Calculated properties

HISS predicts that a Ge dangling bond bonded to two Si atoms and one Ge atom near the interface between SiO2 and fully relaxed Si0.5Ge0.5(001) (0.5 Å into the Si0.5Ge0.5 from interface 2, total charge -1, reaction: Ge-H + H in a bond of the channel → bare Ge + H2) (remark: one path at one site in one model; the bonds that change differ from those named; may include a change elsewhere in the stack; the same calculation in HSE06 missed its lab check) has an energy of the initial state relative to the neutral dangling bond alone, H2 in the gas and an electron at the conduction edge of Si0.5Ge0.5 of -0.07 eV, an energy of the transition state relative to the neutral dangling bond alone, H2 in the gas and an electron at the conduction edge of Si0.5Ge0.5 of 1.18 eV and an energy of the final state relative to the neutral dangling bond alone, H2 in the gas and an electron at the conduction edge of Si0.5Ge0.5 of -0.40 eV.